DFT results

At the B3LYP-D4/C-PCM level, the second transition state in the aqueous cleavage of the Zn-O bond of Zn(OH)(H2O)2-OGa(OH)2(H2O) (a cluster model of an oxide of In, Ga, Zn or Sn, such as IGZO or ITO) by F⁻ (3 further explicit waters, etchant at 1 mol/L, a path on which the metal first binds the new group; at this point: Zn-O breaks) shows a Zn–O distance to the leaving group of 2.919 angstrom and an absolute value of the imaginary frequency of 72 cm⁻¹.

At the B3LYP-D4/C-PCM level, the intermediate in the aqueous cleavage of the Zn-O bond of Zn(OH)(H2O)2-OGa(OH)2(H2O) (a cluster model of an oxide of In, Ga, Zn or Sn, such as IGZO or ITO) by HF with H3O⁺ (3 further explicit waters, etchant at 1 mol/L, its parts already together, a path on which the metal first binds the new group; at this point: with the bond whole and a new group other than water on the metal) shows a Zn–O distance to the leaving group of 2.019 angstrom, a Zn–F bond distance (new bond) of 2.020 angstrom and an angle between the newly bound group and the leaving group at the reaction center of 96 °.

At the B3LYP-D4/C-PCM level, the second intermediate in the aqueous cleavage of the Zn-O bond of Zn(OH)(H2O)2-OGa(OH)2(H2O) (a cluster model of an oxide of In, Ga, Zn or Sn, such as IGZO or ITO) by oxalic acid (3 further explicit waters, etchant at 1 mol/L, a path on which the metal first binds the new group; at this point: with the bond whole and a new group other than water on the metal) shows a Zn–O distance to the leaving group of 2.050 angstrom.

At the PBE0-D3(BJ) level, gaseous Zn(thd)2 (thd: 2,2,6,6-tetramethyl-3,5-heptanedionato) shows a r(Zn-O) between the central atom and the ligand of 1.931 angstrom, an intrinsic atomic orbital partial charge on the central zinc of 1.53 e and a net atomic charge of the central zinc atom by Bader partitioning of 1.39 e.